Simulation summary

Nb7Mo (P4/mmm), neutral Nb vacancy (site 3 of 4), 32-atom cell by mBEEF -> density of states within about 0.4 eV of the Fermi level 1.188 states/eV per atom